Calculated properties

Calculations on Al7P4Sb3 in R3, No. 146 with PET-OMat-S (machine-learned potential) yield a lowest zone-centre optic mode frequency (negative when imaginary) of 81.09 1/cm.